First-principles data

| Compound | Case | Functional | Remark | Switching barrier [meV per 10-atom cell] |
|---|---|---|---|---|
| a CuInP2S6-type monolayer of CuInP2S6 | at -4% biaxial strain, uniform polarization reversal at fixed lattice | LDA | not checked against measurements | 63.46 |
| CuInP2S6-type monolayer of CuInP2Se6 | uniform polarization reversal at fixed lattice | LDA | not checked against measurements | 55.05 |